First-principles data

Q: What does r2SCAN give for Ba₂Zn₄InSi₃ [P4̄m2]?
A: The E_f is -0.33 eV atom⁻¹.

Q: What does r2SCAN give for Cs₄TlPu₃O₁₂ [C2/m]?
A: The E_f is -2.34 eV atom⁻¹.

Q: What does r2SCAN give for FrBe₄As₃ [P4/mmm]?
A: The E_f is -0.33 eV atom⁻¹.

Q: What does r2SCAN give for Mg2Ag3Zn3 [Pmmm]?
A: The E_f is -0.09 eV atom⁻¹.

Q: What does r2SCAN give for CaPd₂ [P6₃/mmc]?
A: The E_f is -0.69 eV atom⁻¹.

Task: estimate the r2SCAN result for ScRu₂Sn [P4/mmm].
Answer: E_f -0.45 eV atom⁻¹

Task: estimate the r²SCAN+rVV10 result for SmTbBr3 [C2/m].
Answer: E_f -1.78 eV atom⁻¹

Q: What does r2SCAN give for LiTaSiO₅ [P2₁/c]?
A: The E_f is -2.99 eV atom⁻¹.

Q: What does r2SCAN give for BaCaCuGeSi₂ [Fmmm]?
A: The E_f is -0.52 eV atom⁻¹.

Q: What does r2SCAN give for MgCu₆In [Amm2]?
A: The E_f is -0.02 eV atom⁻¹.

Q: What does r2SCAN give for RbTlAgF₃ [P2₁/m]?
A: The E_f is -1.99 eV atom⁻¹.

Q: What does r²SCAN+rVV10 give for W3MoTe2Se4S2 [P3m1]?
A: The E_f is -0.55 eV atom⁻¹.

Task: estimate the r2SCAN result for La4Pd12Ga [Im-3m].
Answer: E_f -0.87 eV atom⁻¹

Q: What does r2SCAN give for Ca2Pd4GaAs3 [P-4m2]?
A: The E_f is -0.80 eV atom⁻¹.

Q: What does r2SCAN give for zinc blödite (Na₂Zn(SO₄)₂·4H₂O)?
A: The E_f is -1.45 eV atom⁻¹.

Task: estimate the r2SCAN result for TmB₂C₂ [P4/mbm].
Answer: E_f -0.55 eV atom⁻¹